Computed values

alpha-trisilicon tetranitride, Mn at an interstitial site by DD-RSH-CAM => distance between Mn and its nearest neighbor N in the -2 charge state 2.25 angstrom, distance between Mn and its nearest neighbor Si in the -3 charge state 2.21 angstrom